First-principles data

Task: estimate the B3LYP-D4/C-PCM result for the fourth transition state in the aqueous cleavage of the B-O bond of B(OH)2-OSi(OH)3 (a cluster model of borosilicate glass) by water (6 further explicit waters, in pure water, associative path; at this point: B-O breaks).
Answer: B-O distance (bond to the leaving group) 1.869 Å and magnitude of the imaginary frequency 164 cm-1

Task: estimate the ωB97X-D3(BJ) result for an intermediate of the gas-phase ligand exchange Rh(hfac)(CO)2 + BH3 → RhH(CO)2 + BH2OC(CF3)(CHC(CF3)(O)) (singlet, with both the old and the new bonds; hfac: hexafluoroacetylacetonate).
Answer: B-O distance (bond that the reaction forms) 1.51 Å and B-O Mayer bond order (bond that the reaction forms) 0.78